First-principles data

PBE run on NaLi2F3 in I4/mmm, +2% uniaxial strain along [001] finished: lattice constant a = 3.081 Å, lattice constant c = 13.01 Å, density = 2.524 g/cm³, mean distance to the nearest neighbour = 2.023 Å, shortest distance from Na to its first shell of neighbours = 2.178 Å, longest distance from Na to its first shell of neighbours = 2.289 Å
PBE run on orthorhombic CuH2AsO4 in Pna2_1, #33 (remark: doubtful: the gap is so narrow that the bands may be inverted) finished: mean electron mass = 0.53 m_e